Task: estimate the PET-MAD-S 1.6 (machine-learned potential) result for TlSbF6 (No. 148).
Answer: c44 6.56 GPa, Poisson's ratio from the Hill-averaged bulk and shear moduli 0.270, longitudinal sound speed in the polycrystalline material 2.436 km/s, aggregate shear-wave velocity VS 1.368 km/s and Debye temperature (elastic) 179.3 K

Q: What does DFT-r2SCAN give for tetrataenite (NiFe) (+1.2% shear strain between [001] and [100]) (remark: without LO-TO splitting)?
A: The highest Γ-point phonon frequency is 307 cm⁻¹.

Task: estimate the DFT-r2SCAN result for lanthanum yttrium molybdenum nitride (LaYMo2N6) (No. 38) (-2.25% biaxial strain in the (010) plane).
Answer: lowest optical-branch frequency at the BZ center (negative for an imaginary mode) 89.67 cm⁻¹

Q: What does r2SCAN+SOC give for CaAgCuSi2 (I-4m2) (at 4.5 GPa)?
A: The D(E) averaged from about 0.2 eV below to about 0.2 eV above EF is 0.258 states/eV per atom.

Q: What does DFT-PBEsol give for Ba3HfSnPbO9 (No. 156)?
A: The E_form is -2.51 eV/atom.

Task: estimate the LDA (VWN) result for Ir3Zn intermetallic (No. 65).
Answer: D(E) averaged from about 0.2 eV below to about 0.2 eV above EF 0.862 states/eV per atom and Fermi velocity averaged over the Fermi surface 4.557 10⁵ m/s

Q: What does DFT-r2SCAN give for Ge5C (P3m1)?
A: The a-axis lattice constant is 3.779 Å, the c-axis length is 9.314 Å, the crystallographic density Dx is 5.408 g cm⁻³ and the mean nearest-neighbour distance is 2.225 Å.

Task: estimate the PBEsol on HSE06 bands with spin–orbit coupling result for ordered Mg0.5Zn0.5O (No. 141) (-0.75% biaxial strain in the (001) plane).
Answer: electron mobility averaged over all directions at 300 K 237.3 cm² V⁻¹ s⁻¹, directionally averaged electron mobility in the plane of the applied strain at T = 300 K 251.4 cm² V⁻¹ s⁻¹ and cross-plane electron mobility (normal to the strained plane, 300 K) 209.3 cm² V⁻¹ s⁻¹

Task: estimate the LDA (VWN) result for tantalum tungsten arsenide (TaWAs2) (No. 44) (on the lattice of TaNbAs2).
Answer: D(E) averaged from about 0.2 eV below to about 0.2 eV above EF 0.407 states/eV per atom and Fermi velocity averaged over the Fermi surface 4.401 10⁵ m/s

Task: estimate the DFT-r2SCAN result for silver copper vanadium selenide (AgCu2VSe4) (No. 111).
Answer: lowest optical-branch frequency at the BZ center (negative for an imaginary mode) 53.47 cm⁻¹

Q: What does DFT-PBEsol give for CsSiO6I (No. 149)?
A: The E_form is -1.51 eV/atom.

Q: What does DFT-r2SCAN give for cesium lead thallium chloride (CsPbTlCl6) (No. 149) (-1% biaxial strain in the (11-20) plane)?
A: The a-axis lattice constant is 7.224 Å, the c-axis length is 7.452 Å, the crystallographic density Dx is 3.692 g cm⁻³, the mean nearest-neighbour distance is 2.744 Å, the minimum distance from Pb to its nearest neighbors is 2.886 Å and the longest Pb bond length in the first coordination shell is 2.911 Å.

Q: What does DD-r2SCANH give for Al2SSe2 (No. 9) (-1% biaxial strain in the (010) plane)?
A: The calculated Eg^dir is 4.473 eV.

Q: What does r2SCAN+rVV10 give for ruthenium aluminum chloride (RuAlCl6) (No. 166) (+1% uniaxial strain along [0001]) (remark: not the ground state)?
A: The a-axis lattice constant is 11.87 Å, the c-axis length is 5.970 Å, the crystallographic density Dx is 2.331 g cm⁻³, the mean nearest-neighbour distance is 2.335 Å, the minimum distance from Cl to its nearest neighbors is 2.331 Å and the longest Cl bond length in the first coordination shell is 2.363 Å.

Q: What does DFT-HSE06 give for cesium sodium sulfide (CsNaS) (No. 187)?
A: The Debye temperature (elastic) is 183.8 K.

Task: estimate the DFT-r2SCAN result for rutile VO2 (-1% uniaxial strain along [110]) (remark: without LO-TO splitting).
Answer: highest Γ-point phonon frequency 660 cm⁻¹
As measured, unstrained VO2 (low-temperature phase, P21/c) has a highest zone-centre phonon of 710 cm⁻¹ (infrared-active, E perpendicular to a_m, infrared spectroscopy).

Q: What does DFT-r2SCAN give for zinc-blende BeS (F-43m) (+2% biaxial strain in the (110) plane, other dimensions held)?
A: The calculated Eg^dir is 5.972 eV.

Task: estimate the DFT-HSE06 result for RbScF2BrCl (No. 139).
Answer: longitudinal sound speed in the polycrystalline material 4.632 km/s, aggregate shear-wave velocity VS 2.542 km/s and Debye temperature (elastic) 290.3 K

Task: estimate the DFT-HSE06 result for calcium iron silicide (CaFe2Si2) (No. 139) (+2% uniaxial strain along [100]).
Answer: net magnetization 1.13 Bohr magnetons per atom

Q: What does SG4 give for YScAg4 intermetallic (No. 12)?
A: The mean atomic volume is 19.3 A^3/atom.

Q: What does DFT-HSE06 give for 4H-Ge (-0.8% uniaxial strain along [11-20])?
A: The lowest optical-branch frequency at the BZ center (negative for an imaginary mode) is 52.29 cm⁻¹.

Task: estimate the DFT-PBEsol result for ScTaO4 (I-4m2) (-1.5% uniaxial strain along [001]).
Answer: mean atomic volume 13.0 A^3/atom

Q: What does DFT-PBEsol give for NaScBi2O6 (R3) (-1.5% biaxial strain in the (0001) plane)?
A: The lowest optical-branch frequency at the BZ center (negative for an imaginary mode) is 112.2 cm⁻¹.

Q: What does DFT (LDA) give for barium strontium calcium selenide (Ba2SrCaSe4) (No. 65) (remark: doubtful)?
A: The electron effective mass is 0.38 m0.

Task: estimate the optB88-vdW result for Ti2W7 intermetallic (No. 164).
Answer: D(E) averaged from about 0.2 eV below to about 0.2 eV above EF 0.740 states/eV per atom

Q: What does DFT-PBEsol give for Lu2C3N6 (No. 12)?
A: The E_form is -0.80 eV/atom.

Q: What does DFT-r2SCAN give for ordered InP0.8As0.2 (No. 119)?
A: The harmonic mean of the directional hole effective masses is 0.140 m0, the G_Hill is 33.44 GPa, the Hill-averaged Young's modulus is 85.84 GPa, the c11 is 118.4 GPa and the c12 is 28.49 GPa.

Task: estimate the PET-OMat-S+D3(BJ) (machine-learned potential) result for Sb3InSe2S2Te2 (Cm).
Answer: mean atomic volume 26.6 A^3/atom

Task: estimate the DD-RSH-CAM result for Ag2GaBSSe3 (P1) (+2% biaxial strain in the (001) plane).
Answer: calculated bandgap energy 2.45 eV

Q: What does DFT-PBEsol give for Nb6CN5 (No. 162)?
A: The mean atomic volume is 10.5 A^3/atom.

Q: What does r2SCAN+D3(BJ) give for YSeI (Pmmn)?
A: The mean atomic volume is 35.3 A^3/atom.

Task: estimate the DFT (LDA) result for RbScO2 (P63/mmc) (at 6 GPa).
Answer: calculated Eg^dir 3.696 eV